Simulation summary

We ran DFT (r2SCAN) on a neutral Ga vacancy (VGa) (site 2 of 2) in Ag-Ga-Al compound Ag₂Ga₃Al₆ [#166] (44-atom cell, μi = μi(pure element)) (remark: doubtful) and found that its formation energy E_f is 0.34 eV.